Relaxed structures from a DFT study of a Ga vacancy near the interface of SiO2 on GaN(1-100)

They can include metastable forms and reference structures, such as a clean host or a free molecule. Learned potentials proposed many of the starting structures, and made any amorphous part.

A periodic cell (Ga79H4N80O70Si35, charge +2, net moment 1 μB), relaxed in HSE06:
268
Lattice="12.7344 0 0 0 10.3688 0 -0.7418 0.9081 25.2844" pbc="T T T"
Ga 10.497 2.772 0.268
Ga 1.826 2.961 0.314
N 10.86 4.655 0.367
Ga 1.396 8.14 0.549
N 10.669 9.817 0.541
N 1.675 10.008 0.457
N 1.419 4.795 0.576
N 4.574 4.879 0.628
Ga 10.917 7.979 0.612
N 7.703 4.63 0.691
Ga 7.753 8.068 0.66
Ga 4.682 2.938 0.827
Ga 4.548 8.119 0.768
N 4.652 10.07 0.761
N 7.699 10.035 0.857
Ga 7.7 2.728 0.973
Ga 12.462 5.403 1.384
Ga 9.311 5.395 1.53
Ga 2.985 0.297 1.609
N 12.572 1.827 1.628
N 2.998 2.285 1.635
Ga 6.174 5.49 1.634
Ga 2.992 5.56 1.58
N 9.337 7.312 1.628
N 12.549 7.366 1.566
Ga 9.381 0.196 1.666
N 9.422 2.169 1.72
N 6.162 7.424 1.665
N 2.918 7.468 1.667
Ga 6.158 0.273 1.792
N 12.596 0.726 1.77
N 6.125 2.218 1.861
N 12.507 4.816 3.332
N 2.974 4.846 3.412
N 9.345 4.792 3.409
Ga 12.531 7.751 3.405
Ga 9.338 7.986 3.442
Ga 2.991 2.903 3.462
Ga 9.364 2.854 3.502
N 6.154 4.835 3.479
Ga 6.161 8.025 3.506
Ga 2.957 8.065 3.477
N 2.943 10.034 3.467
N 9.384 9.954 3.51
Ga 6.159 2.887 3.624
N 6.152 9.977 3.582
Ga 12.52 2.972 3.753
Ga 7.762 0.249 4.447
Ga 4.558 0.278 4.447
N 1.385 2.233 4.396
N 4.527 2.234 4.441
N 7.792 2.209 4.443
N 10.954 2.194 4.435
Ga 10.897 5.434 4.366
Ga 1.406 5.452 4.36
Ga 4.561 5.479 4.4
Ga 7.758 5.451 4.395
N 1.367 7.418 4.417
N 4.537 7.424 4.415
N 7.766 7.396 4.415
N 10.95 7.393 4.397
Ga 1.468 0.304 4.486
Ga 10.867 0.259 4.496
N 1.367 4.813 6.19
N 4.559 4.819 6.226
N 7.763 4.805 6.225
N 10.939 4.801 6.199
Ga 1.393 2.868 6.3
Ga 4.559 2.867 6.276
Ga 7.765 2.853 6.28
Ga 10.919 2.855 6.319
Ga 1.374 8.03 6.284
Ga 4.553 8.039 6.269
Ga 7.756 8.027 6.264
Ga 10.956 8.016 6.271
N 1.375 9.989 6.251
N 4.546 9.993 6.257
N 7.762 9.982 6.264
N 10.951 9.973 6.269
N -0.209 2.211 7.162
N 2.969 2.209 7.16
N 6.162 2.213 7.155
N 9.345 2.202 7.198
Ga 6.165 5.446 7.163
Ga 9.343 5.439 7.176
Ga 12.519 5.446 7.171
Ga 2.969 5.456 7.159
N -0.197 7.395 7.208
N 2.958 7.405 7.2
N 6.149 7.396 7.163
N 9.364 7.388 7.159
Ga -0.202 10.625 7.206
Ga 2.984 10.625 7.208
Ga 6.152 10.623 7.171
Ga 9.333 10.616 7.204
Ga -0.222 2.847 9.021
Ga 2.971 2.849 9.004
Ga 6.166 2.85 9.005
N -0.22 4.802 8.99
N 2.956 4.805 8.97
N 6.17 4.803 8.986
N 9.354 4.793 8.999
Ga 6.143 8.024 9.02
Ga 9.369 8.02 9.013
N -0.202 9.974 9.008
N 2.961 9.977 9.007
N 6.145 9.976 8.98
N 9.351 9.976 9.006
Ga 9.336 2.845 9.058
Ga -0.177 8.024 9.09
Ga 2.96 8.031 9.083
N 1.374 2.184 9.867
N 4.572 2.19 9.874
N 10.933 2.206 9.947
Ga 4.563 5.448 9.893
Ga 1.373 5.463 9.926
N 7.762 7.364 9.863
Ga 4.56 10.599 9.935
Ga 7.73 10.629 9.899
Ga 10.944 10.614 9.939
N 7.736 2.216 9.957
Ga 7.764 5.412 9.953
Ga 10.929 5.42 9.971
N 4.553 7.397 9.983
N 10.954 7.374 9.957
Ga 1.384 10.587 9.968
N 1.403 7.406 10.083
Ga 4.557 2.847 11.688
Ga 1.378 2.873 11.66
N 1.361 4.833 11.72
N 4.561 4.802 11.682
Ga 7.771 8.035 11.662
N 4.534 9.957 11.738
N 7.72 9.98 11.683
N 10.948 9.954 11.737
Ga 7.708 2.835 11.836
Ga 10.941 2.851 11.802
N 7.783 4.776 11.796
N 10.906 4.797 11.805
Ga 10.959 8.005 11.797
N 1.386 9.932 11.774
Ga 4.575 8.024 11.869
Ga 1.417 8.014 12.051
N 2.951 2.224 12.523
N -0.163 2.146 12.615
N 9.336 2.146 12.647
N 6.25 7.33 12.613
Ga 9.324 10.581 12.613
N 6.091 2.136 12.731
Ga 2.985 5.411 12.667
Ga 6.145 5.377 12.667
N 9.319 7.419 12.651
Ga -0.203 10.547 12.715
Ga 6.135 10.543 12.689
Ga 2.964 10.616 12.738
Ga -0.213 5.369 12.764
Ga 9.338 5.44 12.82
N -0.241 7.321 12.914
N 3.099 7.365 13.11
H 9.364 2.42 13.63
Si 2.891 2.858 14.172
O 2.876 4.441 14.157
O 5.984 4.399 14.181
O 6.094 9.524 14.194
O 9.155 9.764 14.196
H 2.892 10.269 14.216
Si 0.036 2.757 14.255
Si 5.753 2.832 14.345
O -0.189 4.335 14.252
Si 6.371 7.955 14.267
Si 9.214 8.172 14.266
O -0.226 9.605 14.273
Si 12.149 8.07 14.531
O 9.441 5.009 14.579
O 1.506 2.289 14.779
O 4.268 2.346 14.82
O 5.208 7.058 14.937
Si 3.635 7.47 14.909
O 7.828 7.587 14.89
O 10.604 7.743 14.935
O 11.647 1.918 15.047
O 6.658 2.14 15.446
O 3.699 8.905 15.689
O 0.161 7.38 15.769
O 2.852 6.436 15.86
Si 9.339 4.693 16.154
O 7.88 4.126 16.513
Si 11.358 2.289 16.592
O 10.358 3.52 16.582
Si 7.268 2.686 16.836
O 8.256 1.468 17.125
O 9.609 5.867 17.223
O 0.019 2.738 17.251
Si 3.891 9.161 17.298
O 10.783 1.022 17.402
Si 0.091 7.579 17.392
Si 2.778 6.409 17.494
O 0.393 9.153 17.596
O 2.785 10.289 17.645
O 1.237 6.578 17.944
O 3.613 7.71 17.974
O 5.274 9.622 18.022
O 6.315 2.925 18.096
Si 9.363 1.048 18.178
O 3.416 5.1 18.185
O 11.47 7.276 18.192
Si 1.432 9.997 18.482
Si 10.105 6.523 18.603
Si 0.421 2.517 18.798
O 9.033 9.985 18.76
O 0.807 0.981 19.044
O 1.623 3.484 19.128
O 8.917 7.478 19.124
O 9.404 2.184 19.331
O 4.132 2.781 19.348
Si 3.096 4.005 19.343
Si 5.711 2.534 19.528
Si 5.623 9.826 19.618
O 11.932 2.934 19.744
O 1.827 9.045 19.701
Si 8.551 8.878 19.811
O 6.01 1.001 19.879
O 10.41 5.571 19.906
O 6.945 8.974 20.045
Si 10.595 2.358 20.411
O 4.323 9.5 20.55
O 6.328 3.413 20.756
O 3.159 4.612 20.837
O 3.264 7.176 20.843
Si 2.913 8.735 20.825
O 10.928 0.884 20.948
O 8.145 5.294 21.159
O 5.471 5.844 21.234
O 9.44 9.067 21.171
Si 9.744 5.038 21.28
O 10.078 3.465 21.47
Si 6.66 4.782 21.528
Si 3.867 5.871 21.502
Si 10.734 9.867 21.744
O 12.066 8.92 21.751
O 2.079 9.036 22.172
O 10.32 5.727 22.683
Si 0.586 9.207 22.767
O 3.478 5.822 23.099
O 0.365 10.803 23.065
O 6.668 4.696 23.168
O 10.538 10.345 23.272
O 2.72 1.032 23.668
O 8.2 11.112 23.672
O 5.48 11.22 23.836
O 8.261 6.625 23.946
Si 9.864 6.469 24.039
O 5.628 6.864 24.147
Si 9.736 0.945 24.234
Si 1.169 1.232 24.176
O 0.758 2.817 24.243
Si 6.881 5.878 24.228
O 0.52 8.36 24.153
O 10.176 2.526 24.294
Si 4.035 6.661 24.341
Si 4.066 1.39 24.435
O 10.489 7.866 24.405
H 7.08 8.759 24.436
Si 6.921 1.241 24.49
O 3.459 8.125 24.522
O 4.11 2.988 24.559
O 7.151 2.809 24.689
H 0.671 6.184 24.949

A periodic cell (Ga79H4N80O70Si35, charge +2, net moment 1 μB), relaxed in HSE06:
268
Lattice="12.7344 0 0 0 10.3688 0 -0.7418 0.9081 25.2844" pbc="T T T"
Ga 10.486 2.735 0.254
Ga 1.851 2.948 0.305
N 10.86 4.619 0.36
Ga 1.381 8.137 0.549
N 10.632 9.769 0.526
N 1.629 10.016 0.496
N 1.425 4.776 0.573
N 4.573 4.873 0.632
Ga 10.912 7.945 0.595
N 7.699 4.614 0.693
Ga 7.753 8.062 0.653
Ga 4.683 2.934 0.837
Ga 4.541 8.114 0.765
N 7.688 10.03 0.849
N 4.639 10.065 0.763
Ga 7.702 2.715 0.98
Ga 12.463 5.375 1.38
Ga 9.31 5.378 1.523
N 12.543 7.319 1.543
Ga 2.968 0.288 1.618
N 2.993 2.278 1.647
Ga 6.174 5.486 1.634
Ga 2.988 5.557 1.58
N 9.329 7.292 1.625
Ga 9.38 0.179 1.654
N 9.434 2.152 1.729
N 6.16 7.419 1.661
N 2.914 7.465 1.665
Ga 6.149 0.261 1.786
N 6.126 2.207 1.867
N 12.445 0.456 2.446
N 12.507 4.754 3.32
N -0.016 10.043 3.277
N 2.975 4.848 3.414
N 9.345 4.795 3.409
Ga 12.532 7.814 3.359
Ga 9.337 7.963 3.438
Ga 2.996 2.91 3.469
Ga 9.356 2.869 3.499
N 6.156 4.831 3.48
Ga 6.16 8.013 3.503
Ga 2.961 8.054 3.478
N 9.34 9.94 3.505
N 2.994 10.023 3.475
Ga 6.158 2.886 3.626
N 6.149 9.965 3.576
Ga 12.529 2.903 3.75
Ga 1.394 5.453 4.349
Ga 7.725 0.243 4.445
Ga 4.575 0.273 4.449
N 1.409 2.235 4.42
N 4.533 2.232 4.447
N 7.792 2.204 4.446
Ga 7.758 5.448 4.397
Ga 10.914 5.43 4.351
Ga 4.561 5.475 4.403
N 1.354 7.416 4.401
N 4.541 7.417 4.419
N 7.764 7.389 4.418
N 10.964 7.392 4.379
Ga 1.567 0.323 4.519
N 10.931 2.207 4.461
Ga 10.656 0.333 4.58
N 1.368 4.821 6.189
N 4.561 4.816 6.23
N 7.766 4.802 6.228
N 10.941 4.815 6.198
Ga 1.399 2.881 6.309
Ga 4.561 2.865 6.281
Ga 7.765 2.851 6.284
Ga 10.921 2.88 6.338
Ga 1.377 8.024 6.27
Ga 4.555 8.037 6.271
Ga 7.756 8.024 6.264
Ga 10.959 8.002 6.253
N 1.384 9.987 6.258
N 4.553 9.992 6.264
N 7.764 9.982 6.268
N 10.956 9.969 6.263
Ga -0.192 0.263 7.203
N -0.207 2.216 7.164
N 2.972 2.207 7.168
N 6.165 2.211 7.161
N 9.348 2.201 7.204
Ga 6.166 5.444 7.165
Ga 9.344 5.443 7.176
Ga -0.211 5.453 7.171
Ga 2.971 5.457 7.158
N -0.196 7.401 7.205
N 2.959 7.406 7.199
N 6.151 7.394 7.167
N 9.367 7.392 7.157
Ga 2.988 10.62 7.22
Ga 6.152 10.622 7.181
Ga 9.325 10.614 7.228
Ga -0.219 2.849 9.024
Ga 2.975 2.849 9.008
Ga 6.168 2.85 9.01
N -0.218 4.803 8.99
N 2.957 4.805 8.972
N 6.172 4.801 8.989
N 9.356 4.795 8.998
Ga 6.144 8.022 9.024
Ga 9.372 8.016 9.014
N -0.202 9.977 9.004
N 2.965 9.975 9.016
N 6.148 9.974 8.988
N 9.353 9.973 9.018
Ga 9.336 2.847 9.065
Ga -0.175 8.027 9.087
Ga 2.961 8.029 9.083
N 1.376 2.183 9.869
N 4.575 2.189 9.878
N 10.935 2.206 9.949
Ga 4.564 5.446 9.894
Ga 1.375 5.464 9.927
N 7.765 7.363 9.866
Ga 4.562 10.597 9.943
Ga 7.73 10.628 9.909
Ga 10.949 10.615 9.944
N 7.738 2.215 9.962
Ga 7.765 5.411 9.955
Ga 10.931 5.42 9.971
N 4.554 7.395 9.985
N 10.957 7.374 9.958
Ga 1.386 10.586 9.971
N 1.402 7.407 10.083
Ga 4.559 2.845 11.691
Ga 1.379 2.871 11.662
N 1.361 4.832 11.72
N 4.562 4.801 11.683
Ga 7.773 8.033 11.665
N 4.536 9.955 11.745
N 7.721 9.977 11.69
N 10.95 9.952 11.74
Ga 7.71 2.834 11.842
Ga 10.943 2.85 11.806
N 7.784 4.774 11.797
N 10.908 4.796 11.805
Ga 10.961 8.003 11.799
N 1.386 9.93 11.776
Ga 4.575 8.022 11.871
Ga 1.417 8.013 12.052
N 2.952 2.222 12.525
N -0.161 2.144 12.617
N 6.25 7.328 12.615
Ga 9.326 10.579 12.618
N 6.091 2.134 12.733
N 9.338 2.144 12.65
Ga 2.985 5.409 12.668
Ga 6.146 5.375 12.669
N 9.321 7.416 12.653
Ga -0.201 10.545 12.72
Ga 6.136 10.541 12.697
Ga 2.964 10.614 12.742
Ga -0.212 5.367 12.766
Ga 9.339 5.437 12.821
N -0.24 7.319 12.915
N 3.099 7.362 13.11
H 9.367 2.421 13.633
Si 2.892 2.857 14.174
O 2.876 4.44 14.157
O 5.986 4.397 14.183
O 6.095 9.52 14.2
O 9.158 9.76 14.201
H 2.889 10.268 14.22
Si 0.037 2.755 14.257
Si 5.753 2.83 14.347
O -0.189 4.333 14.253
Si 6.371 7.951 14.27
Si 9.215 8.168 14.269
O -0.225 9.601 14.277
Si 12.15 8.066 14.534
O 9.442 4.992 14.576
O 1.506 2.288 14.781
O 4.268 2.346 14.822
O 5.208 7.053 14.938
Si 3.634 7.464 14.91
O 7.829 7.581 14.891
O 10.605 7.737 14.936
O 11.648 1.912 15.044
O 6.657 2.133 15.444
O 3.696 8.9 15.689
O 0.16 7.375 15.772
O 2.849 6.43 15.859
Si 9.341 4.678 16.151
O 7.882 4.112 16.514
Si 11.358 2.274 16.592
O 10.358 3.505 16.583
Si 7.268 2.674 16.835
O 8.253 1.451 17.119
O 9.614 5.856 17.213
O 0.019 2.719 17.253
Si 3.888 9.152 17.299
O 10.78 1.003 17.392
Si 0.087 7.572 17.395
Si 2.775 6.401 17.494
O 0.385 9.146 17.601
O 2.78 10.279 17.645
O 1.234 6.571 17.944
O 3.613 7.7 17.973
O 5.272 9.614 18.02
O 6.313 2.913 18.094
Si 9.36 1.026 18.169
O 3.411 5.09 18.182
O 11.466 7.264 18.195
Si 1.429 9.986 18.486
Si 10.101 6.507 18.599
O 9.03 9.961 18.745
Si 0.418 2.504 18.802
O 0.809 0.97 19.053
O 1.615 3.478 19.131
O 8.906 7.456 19.114
O 9.4 2.159 19.324
O 4.125 2.771 19.343
Si 3.091 3.997 19.343
Si 5.704 2.523 19.525
Si 5.622 9.817 19.615
O 11.924 2.918 19.742
O 1.826 9.029 19.699
Si 8.548 8.858 19.8
O 6.006 0.991 19.877
O 10.402 5.55 19.898
O 6.944 8.963 20.04
Si 10.588 2.337 20.407
O 4.322 9.49 20.548
O 6.317 3.404 20.752
O 3.157 4.606 20.835
Si 2.91 8.732 20.83
O 10.925 0.864 20.945
O 3.253 7.172 20.861
O 8.137 5.28 21.157
O 5.466 5.839 21.233
O 9.444 9.041 21.155
Si 9.736 5.015 21.272
O 10.062 3.442 21.461
Si 6.652 4.771 21.525
Si 3.863 5.863 21.506
O 12.072 8.911 21.748
Si 10.732 9.844 21.737
O 2.079 9.058 22.171
O 10.318 5.697 22.673
Si 0.584 9.207 22.771
O 3.478 5.807 23.104
O 0.34 10.796 23.088
O 6.654 4.679 23.165
O 10.516 10.31 23.263
O 2.686 1.034 23.696
O 8.184 11.111 23.655
O 5.462 0.865 23.835
O 8.26 6.596 23.945
Si 9.864 6.435 24.031
Si 9.723 0.913 24.23
Si 1.131 1.226 24.21
O 0.725 2.816 24.248
Si 6.876 5.857 24.228
O 5.629 6.85 24.15
O 0.529 8.353 24.152
O 10.183 2.492 24.291
Si 4.035 6.65 24.343
Si 4.045 1.39 24.441
O 10.49 7.832 24.389
H 7.082 8.748 24.429
Si 6.912 1.238 24.483
O 3.462 8.117 24.519
O 4.091 2.989 24.565
O 7.164 2.804 24.695
H 0.668 6.164 24.946

A periodic cell (Ga79H4N80O70Si35, charge +1), relaxed in HSE06:
268
Lattice="12.7344 0 0 0 10.3688 0 -0.7418 0.9081 25.2844" pbc="T T T"
N 10.886 4.687 0.414
N 1.771 9.963 0.437
N 10.512 9.745 0.498
Ga 10.876 2.709 0.581
Ga 1.468 2.826 0.644
N 1.413 4.781 0.648
N 4.579 4.863 0.627
Ga 10.927 7.866 0.636
Ga 1.38 8.022 0.589
N 7.709 4.623 0.693
Ga 7.74 8.024 0.673
Ga 4.62 2.916 0.806
Ga 4.552 8.076 0.784
N 4.63 10.037 0.764
N 7.691 10 0.848
Ga 7.732 2.719 0.942
Ga 9.329 5.356 1.545
Ga 12.484 5.41 1.466
N 12.535 2.48 1.587
Ga 2.982 5.505 1.594
Ga 6.174 5.45 1.647
N 9.334 7.302 1.628
N 12.545 7.395 1.586
Ga 9.299 0.242 1.739
Ga 3.045 0.333 1.7
N 9.407 2.163 1.733
N 2.999 2.264 1.678
N 2.919 7.447 1.665
N 6.161 7.394 1.67
Ga 6.15 0.278 1.804
N 6.122 2.216 1.83
N 2.978 4.83 3.428
N 9.346 4.781 3.417
N 12.509 4.813 3.36
Ga 12.531 7.956 3.438
Ga 9.368 2.838 3.531
Ga 2.98 2.883 3.507
Ga 12.52 2.853 3.493
N 6.155 4.816 3.485
Ga 2.947 8.041 3.5
Ga 6.161 8.011 3.516
Ga 9.347 7.972 3.467
N 9.343 9.938 3.521
N 2.979 10.005 3.486
Ga 6.155 2.867 3.608
N 6.15 9.963 3.579
N 12.531 9.892 3.699
Ga 1.422 0.287 4.426
Ga 10.899 0.254 4.441
N 1.377 2.227 4.391
N 7.777 2.195 4.447
N 10.957 2.196 4.423
Ga 1.371 5.438 4.356
Ga 7.765 5.433 4.396
Ga 10.932 5.422 4.362
Ga 4.556 5.459 4.405
N 1.37 7.385 4.415
N 4.543 7.405 4.416
N 7.76 7.378 4.416
N 10.947 7.367 4.394
Ga 7.755 0.237 4.459
Ga 4.559 0.262 4.461
N 4.543 2.216 4.453
Ga 1.373 2.848 6.247
N 1.367 4.8 6.197
N 4.561 4.806 6.234
N 7.762 4.793 6.229
N 10.936 4.792 6.205
Ga 10.951 8.01 6.248
N 1.383 9.981 6.24
Ga 7.765 2.839 6.279
Ga 10.937 2.84 6.265
Ga 4.558 2.852 6.279
Ga 1.376 8.022 6.263
Ga 4.549 8.025 6.27
Ga 7.756 8.014 6.264
N 4.55 9.977 6.268
N 7.755 9.968 6.273
N 10.937 9.967 6.255
Ga 2.958 5.44 7.148
N 2.96 2.202 7.151
N 6.163 2.202 7.164
N 9.352 2.197 7.188
N 12.523 2.196 7.157
Ga 6.165 5.433 7.159
Ga 9.352 5.426 7.165
Ga 12.519 5.434 7.157
N -0.198 7.386 7.201
N 2.958 7.392 7.201
N 6.148 7.383 7.166
N 9.362 7.377 7.159
Ga -0.205 10.609 7.176
Ga 2.966 10.617 7.188
Ga 6.151 10.613 7.173
Ga 9.346 10.61 7.184
Ga -0.223 2.837 8.993
Ga 2.965 2.84 8.982
Ga 6.166 2.843 9.001
Ga 9.34 2.836 9.035
N -0.221 4.794 8.99
N 2.956 4.797 8.972
N 6.17 4.795 8.99
N 9.352 4.786 8.998
Ga 6.142 8.016 9.014
Ga 9.369 8.015 8.999
N -0.204 9.966 8.997
N 2.96 9.971 9.001
N 6.144 9.967 8.986
N 9.348 9.971 9.001
Ga -0.18 8.017 9.067
Ga 2.958 8.025 9.068
N 1.371 2.177 9.86
N 4.568 2.185 9.87
N 10.933 2.2 9.94
Ga 4.559 5.441 9.883
Ga 7.766 5.406 9.944
Ga 1.37 5.455 9.914
N 7.763 7.359 9.863
Ga 1.38 10.58 9.948
Ga 4.554 10.594 9.923
Ga 7.733 10.624 9.889
Ga 10.945 10.608 9.92
N 7.739 2.211 9.955
Ga 10.929 5.413 9.957
N 4.551 7.39 9.982
N 10.953 7.367 9.951
N 1.401 7.4 10.079
Ga 1.376 2.868 11.642
Ga 4.554 2.843 11.674
N 1.36 4.83 11.716
N 4.561 4.8 11.679
Ga 7.771 8.032 11.652
N 4.532 9.955 11.734
N 7.719 9.977 11.68
N 10.947 9.95 11.729
Ga 7.711 2.831 11.823
Ga 10.94 2.846 11.783
N 7.785 4.773 11.797
N 10.905 4.793 11.802
Ga 10.957 8.002 11.781
N 1.385 9.928 11.763
Ga 4.575 8.021 11.855
Ga 1.411 8.01 12.026
N 2.949 2.223 12.517
N -0.164 2.143 12.608
N 9.337 2.143 12.641
N 6.249 7.328 12.611
N 9.32 7.417 12.648
Ga 9.325 10.578 12.6
N 6.09 2.135 12.726
Ga 2.983 5.407 12.657
Ga 6.145 5.373 12.658
Ga -0.203 10.542 12.699
Ga 6.133 10.541 12.677
Ga 2.96 10.613 12.724
Ga -0.215 5.365 12.752
Ga 9.34 5.437 12.811
N -0.243 7.318 12.908
N 3.1 7.362 13.104
H 9.369 2.417 13.623
Si 0.037 2.755 14.241
Si 2.889 2.857 14.161
O -0.19 4.333 14.247
O 2.877 4.441 14.153
O 5.983 4.4 14.18
O 6.095 9.527 14.191
O 9.159 9.766 14.191
H 2.882 10.276 14.205
Si 5.749 2.832 14.333
Si 6.372 7.958 14.259
Si 9.215 8.174 14.257
O -0.228 9.605 14.267
Si 12.147 8.07 14.517
O 9.455 5.022 14.582
O 1.504 2.291 14.776
O 4.265 2.347 14.815
O 5.209 7.067 14.94
Si 3.633 7.472 14.887
O 7.829 7.592 14.888
O 10.603 7.746 14.934
O 11.65 1.918 15.042
O 6.65 2.145 15.444
O 3.689 8.907 15.678
O 2.851 6.441 15.846
O 0.156 7.38 15.762
Si 9.35 4.698 16.151
O 7.889 4.13 16.503
Si 11.363 2.289 16.584
O 10.368 3.523 16.584
Si 7.266 2.696 16.825
O 8.248 1.473 17.123
O 9.614 5.858 17.24
O 0.025 2.727 17.251
Si 3.889 9.16 17.282
O 10.781 1.024 17.394
Si 0.09 7.577 17.381
Si 2.781 6.412 17.476
O 0.386 9.153 17.59
O 2.783 10.287 17.639
O 1.241 6.582 17.933
O 3.62 7.709 17.963
O 5.273 9.629 18.003
O 6.319 2.947 18.09
Si 9.362 1.06 18.169
O 3.416 5.1 18.166
O 11.478 7.27 18.197
Si 1.431 9.989 18.475
Si 10.112 6.52 18.615
Si 0.43 2.509 18.795
O 9.032 10.001 18.764
O 0.809 0.971 19.051
O 1.639 3.469 19.119
O 8.927 7.488 19.124
O 9.41 2.207 19.313
Si 3.102 4.019 19.337
O 4.147 2.802 19.363
Si 5.727 2.55 19.525
Si 5.623 9.841 19.596
O 11.945 2.938 19.744
O 1.83 9.025 19.684
Si 8.547 8.886 19.804
O 6.024 1.011 19.855
O 10.418 5.581 19.928
O 6.94 8.979 20.028
Si 10.598 2.373 20.397
O 4.318 9.534 20.528
O 6.355 3.411 20.756
O 3.143 4.649 20.818
Si 2.917 8.758 20.82
O 10.915 0.891 20.925
O 3.288 7.208 20.881
O 8.157 5.298 21.166
O 5.478 5.834 21.217
O 9.429 9.08 21.17
Si 9.755 5.044 21.308
O 10.083 3.461 21.473
Si 6.673 4.783 21.537
Si 3.879 5.881 21.51
O 12.063 8.958 21.749
Si 10.721 9.883 21.733
O 2.071 9.105 22.149
O 10.339 5.711 22.707
Si 0.584 9.264 22.756
O 3.496 5.808 23.099
O 0.34 10.866 23.051
O 6.67 4.694 23.168
O 10.517 10.389 23.256
O 2.708 0.984 23.669
O 8.153 11.098 23.651
O 5.442 11.132 23.834
O 8.275 6.601 23.945
Si 1.183 1.314 24.113
Si 9.877 6.432 24.084
O 5.636 6.852 24.144
O 0.524 8.432 24.139
Si 9.672 1.003 24.158
Si 6.892 5.868 24.242
Si 4.057 1.356 24.447
O 10.159 2.503 24.416
O 0.77 2.83 24.358
Si 4.043 6.641 24.354
O 10.471 7.875 24.363
H 7.095 8.745 24.444
Si 6.866 1.209 24.491
O 4.096 2.944 24.547
O 3.465 8.111 24.515
O 7.026 2.769 24.663
H 0.696 6.046 24.974
